Q: What does ωB97M-V/C-PCM//B3LYP-D4 give for HCl(aq) + In(OH)2(NHInF(OH)(H2O))(H2O)(aq) → In(OH)2(NH2)(H2O)(aq) + InFCl(OH)(H2O)(aq) (non-ionized species at 1 mol·L⁻¹ in pure water, solvent not modeled explicitly) (remark: checked against only a few measurements)?
A: The Gibbs free energy of reaction at 25 °C is -74.8 kJ/mol.

Q: What does DLPNO-CCSD(T)/CBS//B3LYP-D4 plus ωB97M-V/SMD solvation give for the reaction NH3 + Ge(OH)3(OSiH3) → SiH3(OH) + Ge(OH)3(NH2) in aqueous solution (non-ionized species at 1 mol·L⁻¹ in pure water, solvent not modeled explicitly) (remark: checked against only a few measurements)?
A: The Gibbs free energy of reaction at 25 °C is 22.8 kJ/mol.

Task: estimate the DLPNO-CCSD(T)/CBS//B3LYP-D4 plus ωB97M-V/SMD solvation result for the reaction H2O + GeH(OH)2(GeH3) → GeH4 + GeH(OH)3 in aqueous solution (non-ionized species at 1 mol·L⁻¹ in pure water, solvent not modeled explicitly) (remark: checked against only a few measurements).
Answer: Gibbs free energy of reaction at 25 °C -17.3 kJ/mol

Task: estimate the DLPNO-CCSD(T)/CBS//B3LYP-D4 plus ωB97M-V/SMD solvation result for the solution-phase reaction H3PO4 + InCl2(NH2)(H2O) → NH3 + P(O)(OH)2(OInCl2(H2O)) with water as the solvent (non-ionized species at 1 mol·L⁻¹ in pure water, solvent not modeled explicitly) (remark: checked against only a few measurements).
Answer: Gibbs free energy of reaction at 25 °C 2.8 kJ/mol

Task: estimate the ωB97M-V/C-PCM//B3LYP-D4 result for HBr(aq) + Ga(OH)2(OGa(OH)2(H2O))(H2O)(aq) → GaBr(OH)2(H2O)(aq) + Ga(OH)3(H2O)(aq) (non-ionized species at 1 mol·L⁻¹ in pure water, solvent not modeled explicitly) (remark: checked against only a few measurements).
Answer: Gibbs free energy of reaction at 25 °C -24.1 kJ/mol

Task: estimate the DLPNO-CCSD(T)/CBS//B3LYP-D4 plus ωB97M-V/SMD solvation result for the aqueous reaction Si(OH)2(OSiH3)(CH(CH3)2) + H2O → Si(OH)3(CH(CH3)2) + SiH3(OH) (non-ionized species at 1 mol·L⁻¹ in pure water, solvent not modeled explicitly) (remark: checked against only a few measurements).
Answer: Gibbs free energy of reaction at 25 °C 8.5 kJ/mol

Task: estimate the PBE0-D3(BJ)/SMD//B3LYP-D4 result for the reaction HCl + Si(OH)3(OSiF3) → SiF3Cl + Si(OH)4 in aqueous solution (non-ionized species at 1 mol·L⁻¹ in pure water, solvent not modeled explicitly) (remark: checked against only a few measurements).
Answer: Gibbs free energy of reaction at 25 °C 27.8 kJ/mol

Task: estimate the ωB97M-V/C-PCM//B3LYP-D4 result for the aqueous reaction HCl + Si(OH)(SiH3)3 → SiCl(OH)(SiH3)2 + SiH4 (undissociated molecules at 1 mol/L in pure water, no explicit solvent) (remark: checked against only a few measurements).
Answer: Gibbs free energy of reaction at 25 °C -104.5 kJ/mol